DFT results

tetragonal Pt$_2$MnSc (100) (I4/mmm, #139), 6.1 Å thick by PBEsol -> work function Φ 4.14 eV
rhombohedral Co$_6$Nb$_2$Ta$_5$ (10$\bar{1}$1) (R$\bar{3}$m, #166), 4.2 Å thick by HSE06 -> work function Φ 4.18 eV
CoSn4 (I41/acd), (001) surface, 11.5 Å film by LDA -> work function Φ 4.69 eV
Al$_3$PdSr, (100) film, thickness ≈ 13 Å, Mg substituted for the outermost Al by HISS -> work function Φ 3.51 eV
tetragonal SnPtRhSc (100) (I$\bar{4}$m2, #119), 4.2 Å thick by r2SCAN -> work function Φ 3.61 eV
hexagonal Mn$_2$AsSb (11$\bar{2}$0) (P$\bar{6}$m2, #187), 5.6 Å thick by HSE06 -> work function Φ 4.41 eV
cubic GaCu$_2$Ti (110) (Fm$\bar{3}$m, #225), 4.2 Å thick by r2SCAN -> work function Φ 4.37 eV
hexagonal ZnCoZr (10$\bar{1}$0) (P$\bar{6}$2m, #189), 17.6 Å thick by MVS -> work function Φ 3.75 eV